Computed values

compound & symmetry & case & functional & result \\
\hline
monoclinic GeSi$_{2}$As$_{3}$ & #12 & at 300 K & r2SCAN+rVV10 & phonon frequency below which 50% of the heat is carried 58 cm⁻¹; phonon frequency below which 90% of the heat is carried 118 cm⁻¹ \\
hexagonal lithium cadmium borate & - & - & r²SCAN & largest thickness-shear coupling k² 6.6 %; max. e31,f (clamped film) 0.72 C/m2; largest energy harvesting figure of merit e$_{31}$,f²/ε 7.8 GPa \\